Computed values

crystal, symmetry, case, method, remark, shortest He-Pt distance [Å], distance of He from the nearest ideal Pt site [Å], length of He's hop [Å]
Pt (platinum), Fm-3m, "migration of the helium interstitial, He in 4-fold Pt coordination at the rate-determining saddle point for three-dimensional diffusion", r²SCAN, "run without spin, though r2SCAN would give the crystal moments", 1.88, 1.53, 1.24